[r2SCAN+rVV10] Rb2Ba3US6 (space group C2/m): total magnetic moment per atom = 0.00 μ_B/atom
[DFT-r2SCAN] V3MoCr4 (space group Pmmm): total magnetic moment per atom = 0.25 μ_B/atom
[r2SCAN+rVV10] Cs2ReO2S2 (space group C2/c): total magnetic moment per atom = 0.00 μ_B/atom
[DFT-r2SCAN] ScMnB4 (space group P6/mmm): total magnetic moment per atom = 0.43 μ_B/atom
[DFT-r2SCAN] La8Co2N (space group C2/m): total magnetic moment per atom = 0.10 μ_B/atom
[r2SCAN+rVV10] Rb3Pb2NpTe6 (space group C2/m): total magnetic moment per atom = 0.00 μ_B/atom
[DFT-r2SCAN] CeNp2Zr3N6 (space group C2/m): total magnetic moment per atom = 0.00 μ_B/atom
[DFT-r2SCAN] Ac2Fe2Ge2C (space group C2/m): total magnetic moment per atom = 0.00 μ_B/atom
[DFT-r2SCAN] Sc2NiGa5 (space group I4/mmm): total magnetic moment per atom = 0.00 μ_B/atom
[r2SCAN+U] SrCa7Mn7CrO21 (space group P1): total magnetic moment per atom = 0.57 μ_B/atom
[DFT-r2SCAN] Ca2La2Y (space group P-3m1): total magnetic moment per atom = 0.00 μ_B/atom
[DFT-r2SCAN] TaCoRuZn (space group F-43m): total magnetic moment per atom = 0.00 μ_B/atom